We ran LDA on a neutral Al-on-In antisite in In2GaAlAs4 (P-42m) (32-atom cell, from the pure elements) (remark: doubtful: it includes the strain energy of another functional's geometry) and found that its formation enthalpy is -0.32 eV. When a neutral titanium-site vacancy (VTi) (site 1 of 2) in BaSr2Ti3O9 (P-3m1) (30-atom cell, from the pure elements) is calculated with LDA (remark: doubtful: it includes the strain energy of another functional's geometry), the formation enthalpy is 15.91 eV. When a neutral O vacancy (site 3 of 3) in Ta2O5 (C2/m) (28-atom cell, O-rich) is calculated with PBE, the formation enthalpy is 5.42 eV. We ran PBE+D3(BJ) on a neutral Se vacancy in TaMoS2Se2 (P-6m2) (24-atom cell, from the pure elements) and found that its formation enthalpy is 3.15 eV. We ran LDA on a neutral germanium-site vacancy (VGe) (site 5 of 5) in SnSi4Ge5 (Cm) (30-atom cell, from the pure elements) and found that its formation enthalpy is 2.10 eV. We ran LDA on neutral antisite germanium on the tin sublattice (GeSn) in SnGeSiN4 (Cm) (28-atom cell, from the pure elements) (remark: doubtful: it includes the strain energy of another functional's geometry) and found that its formation enthalpy is -0.48 eV. When a neutral As-on-Te antisite (site 3 of 3) in As2Te3 (C2/m) (30-atom cell, Te-rich) is calculated with PBE+D3(BJ) (remark: doubtful), the formation enthalpy is 0.69 eV. We ran PBE on a neutral aluminum-site vacancy (VAl) (4-fold site) in Ga2Al2GeO8 (Cm) (26-atom cell, from the pure elements) and found that its formation enthalpy is 11.96 eV. We ran optB88-vdW on neutral antisite tellurium on the selenium sublattice (TeSe) (site 2 of 3) in Ge2SeTe (Cm) (36-atom cell, from the pure elements) (remark: doubtful: it includes the strain energy of another functional's geometry) and found that its formation enthalpy is 0.42 eV. When a neutral Ge vacancy (site 2 of 2) in 4H-Ge (P63/mmc) (under -3% of biaxial strain in the (0001) plane, 32-atom cell, from the pure elements) is calculated with SevenNet-0 (machine-learned potential), the formation enthalpy is 0.95 eV. When the neutral oxygen self-interstitial (O_i) in MgZn4O5 (I-4) (30-atom cell, from the pure elements) is calculated with PBEsol, the formation enthalpy is 1.53 eV. We ran PBEsol on a neutral O vacancy in α-NaAlO2 (R-3m) (under +1.2% of biaxial strain in the (0001) plane (on the ordered crystal's own axes), 28-atom cell, from the pure elements) (remark: doubtful: it includes the strain energy of another functional's geometry) and found that its formation enthalpy is 6.87 eV.